amorphous Ga-Zn oxide (Ga:Zn = 5:1), Ga atom (bonded to 4 O; to 5 O without the defect; 2.53 Å from the defect) at an O vacancy holding two H (charge +2; as one H on metal and a hydroxyl; the missing O was bonded to 3 Ga; nearest metals Ga at 1.6 Å, Ga at 2.6 Å, Ga at 3.0 Å, Ga at 3.3 Å and Ga at 3.3 Å) by HSE06 on r²SCAN geometries (remark: such values missed their lab check; a learned potential made the glass) → ⁷¹Ga quadrupolar coupling constant C_Q 17.1 MHz
amorphous In-Ga oxide (In:Ga = 1:2), Ga atom (with a share of the trapped electrons; neighbours O at 1.89, 1.93 and 1.96 Å; nearest metal Ga at 2.63 Å; 1.49 Å from the defect) at an O vacancy (charge 0; the missing O was bonded to 3 Ga; nearest metals Ga at 1.5 Å, Ga at 1.5 Å, Ga at 2.4 Å, Ga at 3.0 Å and Ga at 3.0 Å) by r²SCAN (remark: such values missed their lab check; a learned potential made the glass) → ⁷¹Ga quadrupolar coupling constant C_Q 10.4 MHz, η (EFG) 0.06
amorphous indium gallium zinc oxide with an atomic ratio of In:Ga:Zn = 1:4:1, Ga atom (bonded to 5 O; 3.64 Å from the defect) at an O vacancy holding one H (charge +1; as H on metal; the missing O was bonded to 2 Ga and 1 Zn; nearest metals Ga at 1.7 Å, Ga at 2.2 Å, Zn at 2.7 Å, Ga at 2.9 Å and Ga at 3.5 Å) by r²SCAN (remark: such values missed their lab check; a learned potential made the glass) → ⁷¹Ga quadrupolar coupling constant C_Q 17.9 MHz, η (EFG) 0.80
amorphous Ga-Zn oxide (Ga:Zn = 2:1), Ga atom (bonded to 4 O; 3.10 Å from the defect) at interstitial H (charge -1; as H on metal; nearest metals Ga at 1.6 Å, Ga at 2.0 Å, Ga at 2.5 Å, Ga at 3.1 Å and Zn at 3.4 Å) by HSE06 on r²SCAN geometries (remark: such values missed their lab check; a learned potential made the glass; usually not the lowest form at this charge) → ⁷¹Ga quadrupolar coupling constant C_Q -13.8 MHz